DFT-HSE06 predicts that Na$_4$PmTm$_3$Te$_8$ (R-3m, No. 166) (remark: 4f levels left out) has a calculated fundamental gap including spin–orbit effects of 1.47 eV.